DFT results

| crystal | space group | method | result |
|---|---|---|---|
| CrFe<sub>3</sub> | Immm | r2SCAN | smallest iron–iron separation d<sub>min</sub> 2.47 Å; nearest-neighbour Cr–Fe distance 2.48 Å |
| La2TeO6 | P212121 | r2SCAN | hydrostatic bulk modulus 115 GPa |
| Ca<sub>3</sub>Au<sub>4</sub>Ge<sub>4</sub> | Immm | r2SCAN | L* value 69; redness (a*) 3; b* -2; CIELAB chroma C* 4 |
| CaLa<sub>2</sub>MgIr | P4/mmm | r2SCAN | DOS(E<sub>F</sub>) (with SOC) 0.54 per eV per atom; E<sub>coh</sub> with spin-orbit coupling 3.92 eV per atom |
| In<sub>2</sub>GaSn<sub>2</sub> | C2/m | r2SCAN | (ρλ)_max (worst transport axis) 9.81 ×10⁻¹⁶ Ω m² |
| MgMnO(PO<sub>4</sub>) | Cc | r2SCAN+U | stiffness matrix element C<sub>44</sub> 57.8 GPa; stiffness matrix element C<sub>55</sub> 65.3 GPa; stiffness matrix element C<sub>66</sub> 63.5 GPa; stiffness matrix element C<sub>15</sub> 18.3 GPa; stiffness matrix element C<sub>25</sub> 32.6 GPa; stiffness matrix element C<sub>35</sub> -17.2 GPa |
| Tl<sub>2</sub>ReCl<sub>6</sub> | Fm-3m | r2SCAN+rVV10 shifted to the HSE06 gap | direct-transition absorption onset at α = 10 × 10⁴ cm⁻¹ 3.16 eV; direct contribution to the absorption coefficient at 589 nm 0.00 per μm; η<sub>max</sub> of an ideal 0.5 μm thick solar cell (direct transitions only) 1.9 % |
| Ca<sub>2</sub>Cu(Te<sub>2</sub>O<sub>4</sub>F<sub>2</sub>)(TeO<sub>3</sub>)<sub>2</sub> | P-1 | r2SCAN shifted to the HSE06 gap | direct-transition absorption onset at α = 1 × 10⁴ cm⁻¹ 4.08 eV; calculated excess of the optical onset over the energy gap 0.03 eV; direct-transition absorption onset at α = 10 × 10⁴ cm⁻¹ 5.50 eV; direct contribution to the absorption coefficient at 589 nm 0.00 per μm; η<sub>max</sub> of an ideal 0.5 μm thick solar cell (direct transitions only) 0.0 % |
| Fe(NH<sub>3</sub>)<sub>2</sub>C<sub>2</sub>O<sub>4</sub> | C2/c | HSE06 | calculated smallest direct band-gap energy E<sub>g</sub>,dir 2.71 eV |
| RaPdPoO<sub>6</sub> | P312 | r2SCAN with spin–orbit coupling | VB spin splitting 92 meV; SOC-induced conduction-band spin splitting 57 meV |
| Na<sub>3</sub>La<sub>2</sub>CeTe<sub>6</sub> | C2/m | HSE06 | calculated smallest direct band-gap energy E<sub>g</sub>,dir 2.25 eV |
| Y2Ga2Al | P4/mbm | r2SCAN | unscreened Drude plasma energy 3.59 eV; first (lowest) plasmon energy 14.03 eV; α<sub>s</sub> (opaque sample) 45 %; light transmittance τ<sub>v</sub> of a 10 nm layer 24 %; width of the hyperbolic frequency range 0.00 eV; average interband dielectric loss factor ε″ over the 800–2500 nm band 30 |